DFT results

* TiTaZnC(11-20) surface (No. 160), 6.1 Å slab: GAM near-Fermi-level density of states (DOS, window half-width ≈ 0.2 eV) 0.844 states/eV per atom
* Pb8Te(001) surface (No. 139), 5.0 Å slab: LDA (remark: doubtful) near-Fermi-level density of states (DOS, window half-width ≈ 0.2 eV) 0.208 states/eV per atom
* VPd(100) surface (No. 129), 9.2 Å slab: PBEsol near-Fermi-level density of states (DOS, window half-width ≈ 0.2 eV) 1.125 states/eV per atom, spin polarisation in the vicinity of the Fermi level 2.64 %, highest spin magnetic moment among all atomic sites 1.135 μB
* SrNiCuSi (No. 187): HSE06 near-Fermi-level density of states (DOS, window half-width ≈ 0.2 eV) 0.375 states/eV per atom
* Fe2PtNi (No. 119): PBEsol near-Fermi-level density of states (DOS, window half-width ≈ 0.2 eV) 0.938 states/eV per atom, mean magnitude of the group velocity on the Fermi surface 2.942 10⁵ m/s, spin polarisation in the vicinity of the Fermi level -58.14 %, arithmetic mean of the Voigt and Reuss shear moduli 89.55 GPa, VRH Young's modulus 236.0 GPa, C11 288.8 GPa
* Sc2AsS(11-20) surface (No. 166), 13.1 Å slab: optB86b-vdW near-Fermi-level density of states (DOS, window half-width ≈ 0.2 eV) 0.532 states/eV per atom
* Zr4NiGa (I422), (100) surface, 13.3 Å film: LDA near-Fermi-level density of states (DOS, window half-width ≈ 0.2 eV) 1.265 states/eV per atom
* Ba3Ga2Ge2(010) surface (No. 71), 10.0 Å slab: HSE06 near-Fermi-level density of states (DOS, window half-width ≈ 0.2 eV) 0.523 states/eV per atom
* Mg8Ga(001) surface (No. 139), 8.8 Å slab: r2SCAN (remark: doubtful) near-Fermi-level density of states (DOS, window half-width ≈ 0.2 eV) 0.473 states/eV per atom
* V2IrC, slab cut parallel to the (11-20) plane, around 7 Å in thickness, indices relative to the ordered structure's axes, outermost Ir exchanged for Cu: PBEsol near-Fermi-level density of states (DOS, window half-width ≈ 0.2 eV) 0.828 states/eV per atom
* Fe5Si(010) surface (No. 65), 5.9 Å slab: PBEsol near-Fermi-level density of states (DOS, window half-width ≈ 0.2 eV) 1.085 states/eV per atom, spin polarisation in the vicinity of the Fermi level -4.06 %, highest spin magnetic moment among all atomic sites 2.320 μB
* Sc2NO(001) surface (No. 15), 11.1 Å slab: r2SCAN+rVV10 near-Fermi-level density of states (DOS, window half-width ≈ 0.2 eV) 0.332 states/eV per atom
* Sc3Ga4Ge2 (P-62m), (10-10) surface, 5.9 Å film: r2SCAN near-Fermi-level density of states (DOS, window half-width ≈ 0.2 eV) 0.462 states/eV per atom
* epsilon-Ti2N (P42/mnm): PBEsol near-Fermi-level density of states (DOS, window half-width ≈ 0.2 eV) 0.476 states/eV per atom
* HfTaC2 (P4/nmm): LDA near-Fermi-level density of states (DOS, window half-width ≈ 0.2 eV) 0.273 states/eV per atom
* LaScPd2Ga2 (No. 164): PBEsol near-Fermi-level density of states (DOS, window half-width ≈ 0.2 eV) 0.675 states/eV per atom
* Pt2Ga2Al(11-20) surface (No. 164), 12.7 Å slab: HSE12 near-Fermi-level density of states (DOS, window half-width ≈ 0.2 eV) 0.242 states/eV per atom
* SrLaAg2Ge2 (No. 164): r2SCAN+SOC near-Fermi-level density of states (DOS, window half-width ≈ 0.2 eV) 0.577 states/eV per atom
* CaPtPdIn(110) surface (No. 216), 7.1 Å slab: HSE06 near-Fermi-level density of states (DOS, window half-width ≈ 0.2 eV) 0.323 states/eV per atom
* AlB2-type gadolinium diboride(11-20) surface, 8.2 Å slab: PBEsol near-Fermi-level density of states (DOS, window half-width ≈ 0.2 eV) 0.465 states/eV per atom, spin polarisation in the vicinity of the Fermi level -25.97 %, highest spin magnetic moment among all atomic sites 6.977 μB
* LaIrAl, slab cut parallel to the (010) plane, around 8 Å in thickness, indices relative to the ordered structure's axes, outermost Al exchanged for Sb: MS0 near-Fermi-level density of states (DOS, window half-width ≈ 0.2 eV) 0.552 states/eV per atom
* Mn5Co (No. 65): SOGGA (remark: doubtful: the run may have ended in a false, metastable or unconverged electronic or spin state) near-Fermi-level density of states (DOS, window half-width ≈ 0.2 eV) 1.576 states/eV per atom, highest spin magnetic moment among all atomic sites 0.000 μB
* Ba3Cu2O5(010) surface (No. 71), 8.1 Å slab: WC near-Fermi-level density of states (DOS, window half-width ≈ 0.2 eV) 0.698 states/eV per atom
* V3Mo2Rh(110) surface (No. 123), 8.6 Å slab: SG4 near-Fermi-level density of states (DOS, window half-width ≈ 0.2 eV) 1.163 states/eV per atom
* ZrIrCoZn (F-43m): HSE06 near-Fermi-level density of states (DOS, window half-width ≈ 0.2 eV) 0.060 states/eV per atom
* BaPdAlSi2(100) surface (No. 119), 4.3 Å slab: PBEsol+SOC near-Fermi-level density of states (DOS, window half-width ≈ 0.2 eV) 0.326 states/eV per atom
* CoNiCu2(11-20) surface (No. 187), 4.9 Å slab: r2SCAN near-Fermi-level density of states (DOS, window half-width ≈ 0.2 eV) 0.669 states/eV per atom, spin polarisation in the vicinity of the Fermi level -50.62 %, highest spin magnetic moment among all atomic sites 2.118 μB
* BaZn2InSn(100) surface (No. 129), 4.6 Å slab: r2SCAN near-Fermi-level density of states (DOS, window half-width ≈ 0.2 eV) 0.553 states/eV per atom
* Ti6AuAs2(10-10) surface (No. 189), 6.1 Å slab: PBEsol near-Fermi-level density of states (DOS, window half-width ≈ 0.2 eV) 1.662 states/eV per atom
* TaMoS3Se (No. 8), 2D form, thickness of 2 layers: MVS near-Fermi-level density of states (DOS, window half-width ≈ 0.2 eV) 0.450 states/eV per atom
* In2Sn5 (Immm), (100) surface, 8.4 Å film: GAM near-Fermi-level density of states (DOS, window half-width ≈ 0.2 eV) 0.501 states/eV per atom
* WCo5 (P-62m): PBEsol near-Fermi-level density of states (DOS, window half-width ≈ 0.2 eV) 1.019 states/eV per atom, spin polarisation in the vicinity of the Fermi level -20.01 %, highest spin magnetic moment among all atomic sites 0.869 μB